## Ag2Al2Se3Te in C2
r2SCAN meta-GGA results
shortest distance from Al to its first shell of neighbours: 2.404 Å
longest distance from Al to its first shell of neighbours: 2.608 Å

## InAlB2N4 in Pm
r2SCAN meta-GGA results
shortest distance from Al to its first shell of neighbours: 1.895 Å
longest distance from Al to its first shell of neighbours: 1.991 Å

## AlB2N3 in Cm
r²SCAN+rVV10 results
shortest distance from Al to its first shell of neighbours: 1.824 Å
longest distance from Al to its first shell of neighbours: 1.924 Å

## InAlBP3 in Cm
DFT (PBEsol) results
shortest distance from Al to its first shell of neighbours: 2.339 Å
longest distance from Al to its first shell of neighbours: 2.371 Å

## Al4N3P in Pm
HSE06 hybrid DFT results
shortest distance from Al to its first shell of neighbours: 1.852 Å
longest distance from Al to its first shell of neighbours: 2.021 Å

## Y6AlGaSe4 in C2/m
r2SCAN meta-GGA results
shortest distance from Al to its first shell of neighbours: 2.931 Å
longest distance from Al to its first shell of neighbours: 2.961 Å

## Ga2AlP2As in Cm
r2SCAN meta-GGA results
shortest distance from Al to its first shell of neighbours: 2.363 Å
longest distance from Al to its first shell of neighbours: 2.426 Å